Computed values

Crystal & Theory & Remark & Calculated energy gap of the insulator [eV] \\
\hline
GaN with an a-Si0.8Ta0.2O1.8N0.2 overlayer & dielectric-dependent PBE0 & a learned potential made the glass & 7.415 \\
Si3Ge with an a-P0.7Si0.3O2.35 overlayer & dielectric-dependent PBE0 & a learned potential made the glass; this method failed its lab check & 9.708 \\
Si with an a-Ba2Ta2O7 overlayer & dielectric-dependent PBE0 & a learned potential made the glass; this method failed its lab check & 6.216 \\
SiGe with an a-Y0.6Ti0.4O1.7 overlayer & dielectric-dependent PBE0 & a learned potential made the glass; this method failed its lab check & 5.473 \\
GaN with an a-Al0.8Ge0.2O1.16N0.29 overlayer & dielectric-dependent PBE0 & a learned potential made the glass & 5.600 \\
InAlAs2 with an a-Al0.6Zr0.4O1.7 overlayer & dielectric-dependent PBE0 & a learned potential made the glass; this method failed its lab check & 6.637 \\
InSb with an a-Al2O3 overlayer & dielectric-dependent PBE0 & a learned potential made the glass; this method failed its lab check & 7.250 \\
amorphous Si0.7P0.3O2.15 on 4H-SiC & dielectric-dependent PBE0 & a learned potential made the glass & 9.371 \\
Si with an a-Hf0.8Si0.2O2 overlayer & dielectric-dependent PBE0 & a learned potential made the glass; this method failed its lab check & 6.599 \\
single-layer MoSe2 with an a-Al0.8Ti0.2O1.6 overlayer & dielectric-dependent PBE0 & a learned potential made the glass; this method failed its lab check & 6.313 \\